Calculated properties

Compound	System	Theory	Remark	Log10 of the net rate per site in s⁻¹, ignoring competing reactions (150 °C)	Log10 of the net rate per site in s⁻¹, ignoring competing reactions (250 °C)	Log10 of the net rate per site in s⁻¹, ignoring competing reactions (350 °C)
hydroxylated SiO2(101) in the α-cristobalite phase with 4.9 single (Q³) silanol sites per nm²	reaction O-H* + Ru(tmm)(CO)3 → O-Ru(CO)3(tmm·H)* (Ru(tmm)(CO)3 = tricarbonyl(trimethylenemethane)ruthenium) at a full inhibitor layer of (dimethylamino)trimethylsilane (bound by SiMe3(NMe2) + H* → SiC3H9* + C2H7N; 2.5 per nm²), 1.63 nm² cell, gas at 10 Pa	transition-state theory on HSE06-D3(BJ)//r2SCAN+rVV10	not checked against measurements; from a constrained structure, not a true saddle; the product can fall back, so it assumes a further step that takes 1 s; with estimated vibrations	-27.0	-24.5	-22.8